First-principles data

La2Al2SiGeO10 in C2 by SevenNet-l3i5+D3(BJ) (machine-learned potential) (remark: doubtful: the cell and its end members may not have kept one structure) → energy of mixing from LaAlGeO5 and LaAlSiO5 in the C2/c structure 3.806 meV/atom